Sr2Ni2OSe2F2 (space group I4/mmm), at 12 GPa
functional: HSE06 hybrid DFT
volume: 14.1 Å³/atom

PtSi4C4Sn (space group No. 156)
functional: r2SCAN meta-GGA
density of states within about 0.2 eV of the Fermi level: 0.135 states/eV per atom

MoTa4C4 (space group No. 87)
functional: SCAN+rVV10
formation energy: -0.58 eV/atom

yttrium monocarbide (YC) (space group No. 166), fixed YB cell
functional: rev-vdW-DF2
density of states within about 0.2 eV of the Fermi level: 0.510 states/eV per atom
mean Fermi velocity: 4.373 10⁵ m/s

Zr2HfS2Se4 (space group No. 156)
functional: rVV10
hole mass (harmonic mean over directions): 0.268 m_e
shear modulus (Hill average): 23.23 GPa
Young's modulus (Hill average): 57.62 GPa
elastic constant C11: 116.8 GPa
elastic constant C12: 25.37 GPa

Al2Ga5As4Sb3 (space group No. 160)
functional: HSE12s
computed smallest direct gap: 0.348 eV

InCsSe2 (space group No. 119)
functional: SG4
formation energy: -0.83 eV/atom

SnIn2AgAu2 (space group No. 115)
functional: HSE12s
lowest optical phonon at the zone centre (negative if imaginary): 39.88 cm⁻¹

Ba2LaSbO6 (space group Fm-3m)
functional: r2SCAN meta-GGA
remark: without LO-TO splitting
highest zone-center phonon frequency: 756 cm-1

Ba3Sr2CaSi2Cl4 (space group C2)
functional: r2SCAN meta-GGA
mean distance from Ba to its 6 nearest neighbours: 3.283 Å
mean distance from Ca to its 6 nearest neighbours: 3.038 Å

SnIrHf (space group No. 216)
functional: r2SCAN meta-GGA
electron-phonon coupling constant λ: 0.749
electrons' mean free path at 300 K: 2.089 nm

Al2CoFe (space group No. 225), P = 15 GPa
functional: DFT-LDA
remark: without LO-TO splitting
highest zone-center phonon frequency: 417 cm-1

PdIrBaO6 (space group No. 149), -1.6% (0001) biaxial strain
functional: r2SCAN meta-GGA
net magnetic moment: 0.33 μB/atom

SnCa6Se2S6 (space group No. 225)
functional: TPSS
formation energy: -1.86 eV/atom

CsRb3Sr2Ca2As4 (space group Fmm2)
functional: r2SCAN+D3(BJ)
remark: doubtful: it includes the strain energy of another functional's geometry
formation energy: -1.02 eV/atom

SnNiGe (space group No. 216)
functional: optPBE-vdW
elastic Debye temperature: 222.6 K

TlAg2 (space group No. 8), fixed Ag2Al cell
functional: r2SCAN meta-GGA
density of states within about 0.2 eV of the Fermi level: 0.254 states/eV per atom

Na2PbSnCl6 (space group R3)
functional: DFT (PBEsol)
hole mass (harmonic mean over directions): 1.065 m_e
shear modulus (Hill average): 5.97 GPa
Young's modulus (Hill average): 16.32 GPa
elastic constant C11: 28.83 GPa
elastic constant C12: 19.51 GPa

PdFeOTe (space group P4/nmm), -1.5% uniaxial strain along [110]
functional: r2SCAN meta-GGA
remark: doubtful: it relaxed to a cell whose proportions differ from the given one's by over 8%
net magnetic moment: 1.08 μB/atom

Sn3NbTa2Se6 (space group No. 189)
functional: r2SCAN meta-GGA
formation energy: -0.70 eV/atom

NbTiN (space group No. 129)
functional: r2SCAN meta-GGA
density of states within about 0.4 eV of the Fermi level: 0.512 states/eV per atom
highest zone-centre vibration of the computed cell: 595.4 cm⁻¹

Ga3La2C (space group No. 44)
functional: PET-OMAD-S (machine-learned potential)
volume: 20.1 Å³/atom

CuGeP2 (space group No. 122), +2% (001) biaxial strain
functional: DFT (PBEsol)
density of states within about 0.2 eV of the Fermi level: 0.491 states/eV per atom
energy relative to the unstrained cell: 4.249 meV/atom
mean in-plane stress, positive in tension: 1.931 GPa

NiTiZr2Si4 (space group No. 6)
functional: rMS-RPBEl
remark: doubtful: it includes the strain energy of another functional's geometry
formation energy: -0.60 eV/atom